{"compound": "h-BN", "space_group": "P6_3/mmc", "system": "under uniaxial strain of -1% in the [1-100] direction", "method": "rev-vdW-DF2", "average strain perpendicular to the loading direction [%]": 0.086}
{"compound": "ordered Mg0.5Zn0.5O", "space_group": "P-3m1", "system": "under uniaxial strain of -1.2% in the [11-20] direction", "experiment": "Mg0.5Zn0.5O (alloy): band gap = 4.5 eV (film)", "method": "HSE06@PBE", "computed energy gap [eV]": 3.8}
{"compound": "PbGe2Se3", "space_group": "P-3m1", "system": "-0.8% biaxial strain in the (0001) plane", "method": "DFT-PBE", "strain energy per atom [meV atom⁻¹]": 0.971, "direction-averaged in-plane stress σip (positive for tension) [GPa]": -0.731}
{"compound": "Mo", "experiment": "C44 = 110 GPa (bcc, single crystal, 298 K), Poisson's ratio = 0.3 (bcc, 298 K), longitudinal speed of sound = 6.47 km/s (bcc, polycrystal), transverse speed of sound = 3505 m/s, or 3.505 km/s (293 K), Debye temperature = 380 K (bcc, mean value)", "method": "PW91", "elastic modulus C44 [GPa]": 97.32, "νH": 0.306, "polycrystalline longitudinal sound velocity [km/s]": 6.374, "polycrystalline shear wave velocity [km/s]": 3.369, "Debye temperature from elastic constants [K]": 447.1}
{"compound": "InAlPAs", "space_group": "R3m", "system": "under biaxial strain of -0.5% in the (0001) plane", "method": "DFT (LDA)", "direction-averaged hole mass mh (harmonic mean) [m0]": 0.155, "strain energy per atom [meV atom⁻¹]": 0.549, "direction-averaged in-plane stress σip (positive for tension) [GPa]": -0.759}
{"compound": "Co10Pd5Ni", "space_group": "Pm", "system": "under uniaxial strain of -1% in the [001] direction", "method": "DFT-PBEsol", "total magnetic moment per atom [μ_B/atom]": 1.3}
{"compound": "FeAl", "space_group": "Pm-3m", "system": "-0.8% biaxial strain in the (001) plane", "method": "PET-OMat-S (machine-learned potential)", "remark": "without LO-TO splitting", "highest-frequency Γ mode without LO–TO splitting [cm^-1]": 348}
{"compound": "Ga3AlP2As2", "space_group": "Pmm2", "method": "PET-OMat-S (machine-learned potential)", "atomic volume [Å^3/atom]": 22}